Calculated properties

| Crystal | Symmetry | Functional | Calculated smallest direct gap [eV] | experiment |
|---|---|---|---|---|
| ZnSiP₂ | P4̄m2, #115 | LC-ωPBE | 6.137 | ZnSiP2 (I-42d): smallest direct gap = 3.03 eV (80 K, thermoreflection) |